First-principles data

compound, case, theory, remark, result
CH3CC* → CH2CC* + H* on Al/Ir-terminated IrAl(110), -, r2SCAN+rVV10//rev-vdW-DF2, not checked against measurements, reaction energy for separately adsorbed reactants and products 0.01 eV
otherwise H-saturated Si(001)-2×1 with in-plane strain ε∥ = −3.0%, "reaction Cl* + H* → HCl(g) (recombinative desorption) with one atom from each of two neighbouring top atoms that aren't dimerised (SiH-Cl and SiH-H), 2.22 nm² cell", HSE06-D3(BJ)//r2SCAN+rVV10, not checked against measurements, "reaction energy ΔE_r to the isolated products 0.86 eV; reaction energy to the adsorbed products, before desorption 0.70 eV; desorption energy of the gas-phase product 0.16 eV"
dissociation of adsorbed CHCCHC into adsorbed CCHCC and H on Ir(211), -, RPBE//rev-vdW-DF2, not checked against measurements, reaction energy for separately adsorbed reactants and products 0.18 eV
bare β-Ga2O3(010), "ligand transfer O* + NbF5 → O-NbF4* + F*, which hands F to a top Ga atom (originally bonded to 3 O), 1.37 nm² cell", ωB97M-V//r2SCAN+rVV10, "not checked against measurements; the surface is metastable, as it has a lower form", reaction energy with the separated reactants as the zero of energy -4.45 eV
dissociation of adsorbed CCHCHCCHCHC into adsorbed CCHCHCCHCC and H on Rh(211), -, r2SCAN+rVV10//rev-vdW-DF2, not checked against measurements; the slab's lower magnetic state isn't used, reaction energy for separately adsorbed reactants and products 0.53 eV
the reaction Ti(NH2)I* → Ti(HI)(NH)* on N/Ti-terminated TiN(100), -, optB88-vdW//rev-vdW-DF2, this method puts whole depositions too far uphill, reaction energy for separately adsorbed reactants and products 2.67 eV
amorphous SiO2 with 4.1 OH per nm², "reaction Ru(tmm)(CO)3 → Ru(tmm)(CO)2* + CO (Ru(tmm)(CO)3 = tricarbonyl(trimethylenemethane)ruthenium) at a full inhibitor layer of 2,2,6,6-tetramethyl-3,5-heptanedione (enol) (bound by Hthd + OH* → C11H19O2* + H2O; 1.4 per nm²), 1.45 nm² cell", HSE06-D3(BJ)//r2SCAN+rVV10, not checked against measurements; one patch of a glass that a learned potential made; the reference layer relaxed to a lower form; the separated products may be too high; the slab has a lower form, overall energy change of reaction from isolated reactants to isolated products 1.48 eV
TaF5* + AlH2* → TaF4* + AlH2F* on Al3Ta(110) (Al termination), -, optB88-vdW//rev-vdW-DF2, this method puts whole depositions too far uphill, reaction energy for separately adsorbed reactants and products -0.77 eV
non-crystalline Al2O3 with 7.2 surface OH groups per square nanometer, "reaction Mo(CO)6 → Mo(CO)5* + CO at a full inhibitor layer of iodoethane (bound by EtI + H* → C2H5* + HI; 4.5 per nm²), less one molecule per cell,, 1.11 nm² cell", ωB97M-V//r2SCAN+rVV10, not checked against measurements; one patch of a glass that a learned potential made; the separated products may be too high; the slab has a lower form, overall energy change of reaction from isolated reactants to isolated products 0.35 eV
hydrogenated amorphous silicon carbonitride (SiCN:H) with 39% H (modelled as Si36N22C28H54), "reaction Si-H + H2O → Si-OH + H2 of one molecule with one Si-H bond, at one 1.48 Å bond picked for a low product, with the attacked Si bonded to 2 H, 1 N and 1 C, and the leaving H to 1 Si", PBE0-D3(BJ) on r2SCAN+rVV10 geometries, the same calculation in r2SCAN+rVV10 missed its lab check on reaction energies; the glass is a bond-switching model, "reaction energy E_rxn (w.r.t. the isolated molecule and bare glass, by-product outgassed, negative if downhill) -1.13 eV"
reaction cyclo[CCHCHCHCH]* → cyclo[CCCHCHCH]* + H* on Ni/Si-terminated NiSi(111) precovered with 13.0 Si per nm², 1.16 nm² cell, optB88-vdW//rev-vdW-DF2, not checked against measurements, reaction energy for separately adsorbed reactants and products -0.52 eV
bare Ru(0001), "reaction Ru(tmm)(CO)3 → C7H5O3Ru* + H* (by C-H scission; Ru(tmm)(CO)3 = tricarbonyl(trimethylenemethane)ruthenium) at a full inhibitor layer of 2,2,6,6-tetramethyl-3,5-heptanedione (enol) (bound by Hthd → C11H19O2* + ½ H2; 1.9 per nm²), 1.57 nm² cell", optB88-vdW//r2SCAN+rVV10, "not checked against measurements; the inhibitors move aside, over an unknown barrier", reaction energy from the separated reactants to the adsorbed products 1.15 eV
*PH3 → *PH2 + *H on theta-CuAl2(001) (Al-terminated), -, rev-vdW-DF2, not checked against measurements, reaction energy for separately adsorbed reactants and products -0.45 eV
bare (0001) face of cobalt, "reaction Ru(EtCp)2 → C14H17Ru* + H* (by C-H scission; Ru(EtCp)2 = bis(ethylcyclopentadienyl)ruthenium) at a full inhibitor layer of bis(dimethylamino)dimethylsilane (bound by SiMe2(NMe2)2 → SiC6H17N2* + ½ H2; 0.7 per nm²), 1.47 nm² cell", rev-vdW-DF2//r2SCAN+rVV10, "not checked against measurements; no path to this product was searched; the inhibitors move aside, over an unknown barrier", reaction energy from the separated reactants to the adsorbed products -1.90 eV
"HfO2(-111) (monoclinic, fluorinated surface, 18.3 F/nm²)", "ligand transfer F* + TiCl4 → Cl* + TiFCl3, which hands Cl to a top Hf atom (originally bonded to 5 F and 3 O), 1.31 nm² cell", RPBE//r2SCAN+rVV10, "not checked against measurements; the ligand ends on another atom; the starting site has a lower form; the surface is metastable, as it has a lower form", ΔE_r from isolated reactants to desorbed products 0.21 eV; desorption energy of the volatile product -1.35 eV
bare AlN(11-20), "reaction Mg (adatom) + Al (top layer) → Mg (top layer) + Al (adatom) (an adatom's exchange into the top layer), 1.07 nm² cell", HSE06-D3(BJ)//r2SCAN+rVV10, not checked against measurements, "reaction energy, E(products) − E(reactants) 0.64 eV"